Ca2CuF8 (C2/m), (100) surface, 8.9 Å film
functional: DFT-PBEsol
calculated band-gap energy: 0.54 eV

BaSrCl4 (R-3m, no. 166), (11-20) surface, 5.0 Å thin film
functional: hybrid DFT (HSE06)
E_surf: 0.21 J/m^2